DFT results

Crystal & System & Theory & Remark & Initial-state contribution to the Ga 1s binding energy shift from the average over Ga atoms in the defect-free film [eV] & Ga 1s binding energy shift without final-state effects, relative to the same atom in the absence of the defect [eV] \\
\hline
a-InGaZnO₄ obtained at a quenching rate of 3 K ps⁻¹ & Ga atom (bonded to 4 O; 3.81 Å from the defect) at an O vacancy (charge 0; the missing O was bonded to 1 In and 2 Ga; nearest metals Ga at 1.5 Å, Ga at 1.7 Å, In at 2.4 Å, In at 3.2 Å and Ga at 3.6 Å) & DFT-r2SCAN & not checked against measurements; a learned potential made the glass; with the core hole its sign may differ & 0.28 & -0.01 \\